Computed values

[MS0] Pb₂Mg₂STe₂Se (Amm2): enthalpy of formation = -0.7 eV/atom
[HSE06] Lu₂RuP (Amm2): enthalpy of formation = -1.0 eV/atom